Calculated properties

Formula & Space group & Case & Functional & Result \\
\hline
HfRh2Zn & Fm-3m & neutral Zn vacancy, 32-atom cell, from the pure elements & PET-OMat-S (machine-learned potential) & ΔE$_f$ 2.37 eV \\
tetragonal Ni3 Rh1 Sb4 Sr2 & P-4m2, #115 & neutral nickel vacancy (V$_{\mathrm{Ni}}$) (5-fold site), 30-atom supercell, elemental reference states & DFT (PBEsol) & ΔE$_f$ 0.59 eV \\
Be2SnGeAs4 & I-4 & - & DFT (r2SCAN) & lattice parameter a 5.515 Å; c-axis length 11.06 Å \\
Pt2TeSe & P-6m2 & - & PET-MAD-S 1.6 (machine-learned potential) & alloy formation enthalpy from the P63/mmc parent compounds PtTe and PtSe 3.038 meV atom⁻¹ \\
Sr3Pd2As3 & P21/m & neutral Sr vacancy (9-fold site), 32-atom cell, from the pure elements & DFT (r2SCAN) & ΔE$_f$ 3.70 eV \\
trigonal Cu1 Mo15 N16 & P3m1, #156 & - & BLYP & density of electronic states g(E) within roughly 0.4 eV on either side of the Fermi level 0.429 states/eV per atom \\
Au1 Ba2 Sb1 & - & (110) film, ~12 Å thick, indexed on the ordered crystal's axes, outermost Sb replaced by Bi & MS0 & CBM depth below vacuum 2.50 eV \\
orthorhombic ordered Ga$_{0.4}$Al$_{0.6}$As$_{0.6}$Sb$_{0.4}$ (100) & Imm2, #44 & film thickness 8.3 Å & DFT (r2SCAN) & calculated band gap 0.97 eV \\